We ran r2SCAN+SOC on the (001) face of AuZr₂C [No. 63] (4.7 Å thin film) and found that its work function φ is 3.6 eV.
When Au₂CsP [No. 63] is calculated with hybrid DFT (HSE06), the V/N is 32 A^3/atom.
When Sn₄AgAuPd₂ [No. 164] is calculated with r2SCAN+SOC, the DOS near EF (about ±0.4 eV) is 0.385 states/eV per atom.
When a neutral O vacancy defect (next to 2 Nb) in Nb₂Ba₃LiO₉ [No. 164] (supercell size: 45 atoms) is calculated with DFT (PBEsol), the DOS near EF (about ±0.4 eV) is 0.514 states/eV per atom.